## SrFe2As2 (I4/mmm), (101) surface, 11.1 Å film
r2SCAN meta-GGA results
remark: doubtful
electron work function: 4.37 eV

## cubic double perovskite Sr2ZnWO6
GGA-PBEsol results
max. Γ phonon freq. (computed cell): 862.0 cm^-1

## Ga2AlN3 (Cmc2_1, #36), point defect Al_{Ga}^{0} (site 2 of 2), 24-atom cell, from the pure elements
GGA-PBEsol results
ΔEf: -1.76 eV

## ordered Ge0.5Sn0.5O2 (Cmmm, #65), (0 1 0) slab, 6.6 Å film
GGA-PBE results
calculated E_gap: 1.36 eV